DFT (PBE) predicts that OsSr2H6 (Fm-3m, no. 225) has a mean electron effective mass of 0.77 electron masses.